## CH3C(CH3)OH* dissociation to CH3C(CH2)OH* + H* at the (0001) surface of ruthenium
optB88-vdW//rev-vdW-DF2 results
remark: the same calculation in rev-vdW-DF2 missed its lab check
activation energy from the adsorbed reactant: 0.56 eV

## the reaction SiH4* → SiH3* + H* on Si-terminated tetragonal MoSi2(112) precovered with 16.9 Si per nm², 1.24 nm² cell
RPBE//rev-vdW-DF2 results
remark: the surface itself rearranges; the layer rearranges into a lower form than its reference; the layer has a lower arrangement that the search missed; counts from the reactant's rearranged layer; the reactant is unbound in this method, so this means little
activation energy from the adsorbed reactant: 0.46 eV

## the reaction HCHO* → HCO* + H* on Rh(211)
r2SCAN+rVV10//rev-vdW-DF2 results
remark: the same calculation in rev-vdW-DF2 missed its lab check; the slab's lower magnetic state isn't used
activation energy from the adsorbed reactant: 0.15 eV
energy of the activated complex relative to the reactant in the gas phase: -1.51 eV

## CH3CCHC(CH3)O* dissociation to CH3CCHC(CH2)O* + H* at the (110) surface of molybdenum
RPBE//rev-vdW-DF2 results
activation energy from the adsorbed reactant: 0.69 eV